Simulation summary

first intermediate in the aqueous cleavage of the Si-Si bond of Si(SiH3)2(OH)-SiH3 (a cluster model of silicon) by HF2⁻, 1 further explicit water, etchant at 1 mol/L, associative path; at this point: adduct | ωB97M-V/SMD//B3LYP-D4 | Wiberg bond order between the central Si and the leaving Si: 0.95 | partial charge on the central Si from IAO population analysis: 0.56 e | IAO atomic charge on the departing Si atom: 0.37 e | Si-F WBO (newly formed bond): 0.32
intermediate in the aqueous oxidation of the Si-Si bond of SiH(OH)-SiH2 in the ring SiH(OH)(SiH2)4 (a cluster model of amorphous silicon) by HO2⁻, 3 further explicit waters, etchant at 1 mol/L, multistep oxidation; at this point: adduct | ωB97M-V/SMD//B3LYP-D4 | Wiberg bond order between the central Si and the leaving Si: 0.92 | partial charge on the central Si from IAO population analysis: 0.80 e | IAO atomic charge on the departing Si atom: 0.14 e